DFT results

Cu1 S1 Te1 Y1 [P3m1], start: r²SCAN, carriers: both | G₀W₀@r²SCAN | electron effective mass m* from single-shot GW along the axis of smallest mass: 0.54 m₀ | G0W0 electron effective mass along the heaviest direction: 17.63 m₀ | assured G0W0 electron DOS effective mass: 4.12 m₀ | G₀W₀ conduction-band complexity factor: 16.2 | assured G₀W₀ conduction-band complexity factor: 13.9 | G0W0 hole effective mass along the lightest direction: 0.25 m₀